Computed values

Q: What does r2SCAN + SOC give for p-type carriers in Y3In3ZrSe8 [No. 166] (remark: The undoped crystal's own electrons and holes change the coefficient by 10 μV/K or more up to 10¹⁸ per cm³ at 300 K, up to 10¹⁹ at 600 K and up to 10¹⁹ at 900 K, and the second set's often at heavier doping and lower temperature too. Those values hang on the gap, and on giving electrons and holes the same relaxation time. r2SCAN usually makes a gap too narrow. HSE06 gives these bands a gap of 0.48 eV)?
A: The Seebeck coefficient S at T = 900 K and doping concentration 1e+18 cm⁻³ is 104 uV/K, the Seebeck coefficient S at T = 900 K and doping concentration 1e+19 cm⁻³ is 137 uV/K and the Seebeck coefficient S at T = 900 K and doping concentration 1e+20 cm⁻³ is 111 uV/K.